First-principles data

At the DFT-r2SCAN level, CuCo4GaS8 (F-43m) shows a 4p-projected electron count per Ga site in the occupied bands of 1.7, a 3p-projected electron count per S site in the occupied bands of 4.6 and a centroid of the occupied S 3p PDOS (E_VBM = 0) of -3.86 eV. According to DFT-r2SCAN, Sr2YGeS5 (Cmc21) has an elastic stiffness constant C44 of 21.6 GPa, an elastic stiffness constant C55 of 30.0 GPa and an elastic stiffness constant C66 of 30.2 GPa. According to DFT-r2SCAN, TmCr2Si2 (I4/mmm) (remark: metallic, and in good metals electrons carry most of the heat) has a Pugh's ductility index (B/G) of 1.51, a longitudinal acoustic velocity of 5.45 km/s, a shear wave velocity of 3.23 km/s, a mean sound speed of 3.58 km/s, a Debye temperature (Θ_D) of 419 K and a lower limit of lattice thermal conductivity of 1.0 W/(m·K). At the DFT-r2SCAN level, MgAg2Au2Ga (Pmc21) shows an imaginary part of the interband dielectric function at 3 eV of 6.0 and an imaginary part of the interband dielectric function at 5 eV of 3.9.